DFT results

Formula; Case; Theory; Remark; log10 of the forward rate constant in s⁻¹ at 200 °C; log10 of the forward rate constant in s⁻¹ at 300 °C; log10 of the forward rate constant in s⁻¹ at 400 °C
reaction Ru(Me-amd)(CO)* → Ru(CO)* + Me-amd* on Al-terminated RuAl(100); Me-amd: N,N'-dimethylacetamidinate; harmonic transition-state theory on rev-vdW-DF2; this method missed its lab check on barriers; 4.7; 6.2; 7.3